DFT results

4H-SiC, Al–Mg defect pair ($\mathrm{Al_{Si}}$–$\mathrm{Mg_{Si}}$), 4H polytype, charge -1, spin 1, on the hexagonal site of Si and the quasi-cubic site of Si, about Cs symmetry, nucleus: Si with 4 C at 1.85 to 1.89 Å, 3.84 Å from the atom with the most spin, mean of 2 alike by PBEsol on HSE06 geometries (remark: the isotropic part lacks core polarization) → isotropic hyperfine interaction with the ²⁹Si nucleus 8.53 MHz, anisotropic ²⁹Si hyperfine constant b (A∥ = a + 2b) -0.48 MHz
Al$_{3}$O$_{3}$N (amorphous), one Kr atom, guest in the most stable position of one cell, its centre 1.05 Å from the nearest atom of the empty glass, nearest guest–host pair Kr–Al at 2.58 Å by r²SCAN+rVV10 (remark: not checked against measurements; a learned potential made the glass; bonds of the glass change) → ΔE$_{sol}$ (free gas → dissolved state, negative if exothermic) 2.00 eV, solution-energy zero-point correction ΔE$_{ZPE}$ 0.02 eV
pristine TiN(100), surface Ti atom (bonded to 5 N, and to Cl of the adsorbate; level with the adsorbate-free surface's top heavy atom; one of 4 alike) beside intact adsorbed GeCl4, surface concentration Γ = 0.86 nm⁻² by r²SCAN on r²SCAN+rVV10 geometries (remark: partly dissociated, with a bond stretched by over 18%) → Bader charge on Ti in the ground state 1.89 e, Bader charge on Ti in the core-hole state, including the charge of the hole 1.51 e
O vacancy with 2 N in place of 2 O beside it near the interface of amorphous HfO2 on monolayer WS2, 1.1 Å from interface 1 on the amorphous HfO$_{2}$ side by HISS (remark: one site in one model; a metastable level in HSE06; includes a wider rearrangement of the stack; the same calculation in HSE06 missed its lab check) → Fermi level at the +1/0 charge-state crossover, relative to the monolayer WS$_{2}$ VBM 0.69 eV
fluorinated bixbyite-type In$_{2}$O$_{3}$(111) with 3.4 F atoms/nm² in bridge sites, O atom (in C5H7O2; bonded to C, and to In of the surface; one of 2 alike) of reacted acetylacetone (enol) (split into C5H7O2 (on In) and H (on O)), surface concentration Γ = 0.56 nm⁻² by PBEsol ΔSCF on r²SCAN+rVV10 geometries (remark: its lab check passed, but had no case like this; other products may be lower) → O 1s binding energy (referenced to the vacuum level of the adsorbate-free surface, calibrated to one measured line) 536.91 eV, O 1s binding energy shift relative to the substrate peak 1.33 eV
shorted capacitor of wurtzite Al0.67Sc0.33N (0001) on Pt(111) and under Hf-ended HfN(111), 8 cation planes thick, ordered alloy with zigzag chains of the rarer cation, fcc Pt and rock-salt HfN strained to fit the film, abrupt single-domain model by LDA on r²SCAN+rVV10 geometries (remark: not checked against measurements; a band edge may be pinned at the Fermi level; such voltages were far off in lab checks, mostly with the wrong sign) → internal bias voltage at zero displacement field (top minus bottom electron barrier height) -1.19 V
the aqueous oxidation of the Si-Si bond of Si(SiH3)F2-SiH3 (a cluster model of silicon) by H2O2, 6 further explicit waters, etchant at 1 mol/L, multistep oxidation by B3LYP-D4/C-PCM (remark: this method missed its lab check) → ΔG at 25 °C from the lower to the upper of the two points defining the ωB97M-V barrier 51.2 kJ mol⁻¹
amorphous In-Ga-Zn oxide (In:Ga:Zn = 2:1:2), In atom (bonded to 6 O; 2.74 Å from the defect) at interstitial H (charge +1; as a hydroxyl; nearest metals Ga at 2.5 Å, Ga at 2.5 Å, Zn at 2.6 Å, In at 2.7 Å and In at 2.7 Å) by LAK on r²SCAN geometries (remark: such values missed their lab check, which had only other elements; a learned potential made the glass; includes a lasting rearrangement of the glass) → ¹¹⁵In NQCC (C_Q) -199 MHz
non-crystalline In-Zn oxide of metal composition In:Zn = 1:2, Zn atom (with a share of the trapped electrons; neighbours O at 1.89, 2.05 and 2.07 Å; nearest metal In at 2.46 Å; 3.06 Å from the defect) at an O vacancy holding one H (charge -1; as H on metal; the missing O was bonded to 3 Zn; nearest metals Zn at 1.7 Å, Zn at 1.7 Å, Zn at 2.8 Å, Zn at 3.1 Å and In at 3.1 Å) by r²SCAN ΔSCF (remark: not checked against measurements; a learned potential made the glass; it may ionize in a larger cell; metals trap two of the electrons, and in HSE06 such forms are almost never as stable as charge +1; includes a lasting rearrangement of the glass; without the cell's charged background, about 0.2 eV higher per unit of positive charge) → Zn 2p core-level binding energy shift relative to the Zn average in the defect-free film -0.39 eV
SiMe3Cl adsorbed on α-cristobalite SiO2(101) with 4.9 OCH3 per nm², coverage 0.61 per nm², intact by r²SCAN+rVV10 (remark: not checked against measurements; distant slab atoms move, so it may depend on the cell's size) → ΔE$_{ads}$ (negative means binding) -0.40 eV
reaction RhCp(CO)* → Rh(CO)* + (Cp)* on Rh(211) by harmonic transition-state theory on optB88-vdW//rev-vdW-DF2 (remark: the same calculation in rev-vdW-DF2 missed its lab check on barriers; an adsorbate's ring lies on the surface, and has nearly left its metal; the saddle has no imaginary mode on a rigid slab) → log10 of the rate constant of the forward reaction in s⁻¹ at 200 °C 9.5, log10 of the rate constant of the forward reaction in s⁻¹ at 300 °C 10.1, log10 of the rate constant of the forward reaction in s⁻¹ at 400 °C 10.5
bare α-Al$_{2}$O$_{3}$(0001) slab, band of the Mo-O stretch of O bonded to two Al and Mo (mixed with the skeletal bend at Al bonded to six O; one mode per cell) at the reacting site after the step MoF6 → MoF5* + F*, in-plane cell area of 1.4 nm² by r²SCAN+rVV10 (remark: such values missed their lab check in r2SCAN+rVV10; the product may have lower forms) → harm. freq. 804 cm-1
H-covered (0001) surface of GaN, neutral As atom on N's site, H on 3 of every 4 surface atoms, 1.05 nm² slab cell by HSE06-D3(BJ)//r²SCAN+rVV10 (remark: r2SCAN+rVV10 missed its lab check) → 6th-to-2nd-layer segregation energy, negative when segregation is favoured -1.62 eV
Pb (space group Fm$\bar{3}$m), brittle cleavage parallel to the (100) crystallographic plane by r2SCAN (remark: this method missed its lab check; leaves out plastic flow and lattice trapping) → minimum Griffith mode-I fracture toughness over crack-front directions 0.15 MPa m^0.5, maximum Griffith mode-I fracture toughness over crack-front directions 0.161 MPa m^0.5
monoclinic (P21/c) HfO2 with La on 6.25% of the cation sites and V on 6.25% of the cation sites, stress-free, one quasi-random Hf28La2V2O64 cell by HSE06 on r²SCAN+rVV10 geometries (remark: not checked against measurements) → energy relative to the polar o-phase (Pca2_1) -51.0 meV per formula unit
zinc blende GaAs, Si–Si defect pair ($\mathrm{Si_{As}}$–$\mathrm{Si_{As}}$), global-minimum configuration found for each charge state by DD-r²SCAN → lowest eigenvalue of the elastic dipole tensor in charge state -1, with the Fermi level at the VBM (positive for lattice expansion) -5.1 eV, elastic dipole tensor, middle principal component, q = -1, E$_{F}$ at VBM, positive if the defect expands the lattice 1.1 eV, largest principal value of the elastic dipole tensor in charge state -1 with the Fermi level at the VBM (positive for lattice expansion) 1.9 eV
hafnium-doped InP (F-43m) with a dopant concentration of 6.1×10²⁰ atoms/cm³ (3.12% of the indium replaced), periodic neutral dopants, pristine r2SCAN+rVV10 cell by r2SCAN (remark: not checked against measurements; dopant states pin the Fermi level, so the carrier count is an estimate) → difference in Fermi level depth in the conduction band (with SOC minus without, undoped host, rigid bands, equal electron count) -0.001 eV
oxygen interstitial close to the amorphous HfO$_{2}$/amorphous InGa$_{3}$Zn$_{2}$O$_{8}$ interface, 5.9 Å into the amorphous InGa3Zn2O8 from interface 1, bonded to 1 Ga + 1 O + 1 Zn at charge 0, bonded to 3 Ga at charge -2 by HSE06 (remark: one site in one model; the defect moves or rebonds away from this site; its depth differs with its charge; this method missed its lab check) → isotropic HFCC (17O) of the atom with the largest spin population, charge state -1 -61.0 MHz
diffusion of the pair of substitutional B and a vacancy on Si sites along the (112)[1-10] symmetric tilt grain boundary in C11b MoSi2 by r2SCAN (remark: not checked against measurements) → migration barrier along [1$\bar{1}$0] 2.09 eV, migration barrier along [11$\bar{1}$] 2.46 eV, lowest-direction migration energy relative to bulk 1.48 eV, migration barrier in the easiest direction minus the bulk's, plus the segregation energy -1.59 eV
initially bare α-MoO3(010), after adsorbing 1.5 HCl per nm², 1.29 nm² cell by HSE06//r²SCAN+rVV10 (remark: the slab may be too thin) → change in the vacuum level from the unmodified surface, with potentials aligned deep in the slab 0.01 eV
bare Ir(111) surface, band of the bend of CH bonded to two C, Ir and Pt (mixed with the rock of CH2 bonded to C and Ir; the 5th highest in wavenumber of 5 such; 3 modes per cell) at the reacting site after the step Pt(MeCp)Me3 → C9H15Pt* + H* (Pt(MeCp)Me3 dissociates at a C-H bond of the ring's methyl), in-plane cell area of 1.0 nm² by PBEsol (remark: such values missed their lab check in r2SCAN+rVV10; the product may have lower forms) → intensity-weighted band center in the harmonic approximation 763 cm-1
Si(100)-(2×1):H with H–Si–Si–H dimers, surface Si atom (bonded to 4 Si, and to Co of the adsorbate; 1.3 Å below the adsorbate-free surface's top heavy atom) beside the adsorbed product of the step Si-H* + CoCp(CO)2 → Si-Co(CO)2* + CpH, surface concentration Γ = 0.85 nm⁻² by r²SCAN ΔSCF on r²SCAN+rVV10 geometries (remark: its lab check passed, but had no case like this; the product may have lower forms) → Si 2p3/2 binding energy (referenced to the vacuum level of the adsorbate-free surface, calibrated to one measured line) 103.88 eV, Si 2p3/2 binding energy shift relative to the substrate peak 0.03 eV, initial-state contribution to the Si 2p3/2 core-level shift relative to the substrate peak -0.02 eV, final-state contribution to the Si 2p3/2 core-level shift relative to the substrate peak 0.05 eV
CoSi2 (space group Fm-3m), Ni migration by the vacancy mechanism, starting from Ni on Si's site and a vacancy of Si, whose lowest pair has Ni moved to Co's site by optB86b-vdW on r²SCAN geometries (remark: not checked against measurements; an upper bound; a lower path may be missing; activation energies built on it missed their lab check) → activation energy for migration in three dimensions 1.75 eV, highest transition-state energy among the impurity hops, referenced to the ground-state impurity–vacancy complex 1.18 eV
aqueous In(OH)$_{2}$(H$_{2}$O)-AsH$_{2}$ + HF reaction (In–As cleavage, InAs cluster model), 3 added explicit waters, c(etchant) = 1 mol/L, via initial addition of the new group to the metal by PBE0-D3(BJ)/SMD//B3LYP-D4 (remark: this method missed its lab check; in ωB97M-V/SMD it lies below a neighboring minimum, so is no barrier from that side; includes the metal's uptake of water; the metal may hold too few waters) → free energy of the third transition state (In-As bond breaking) with respect to the isolated reactants at 25 °C 29.0 kJ mol⁻¹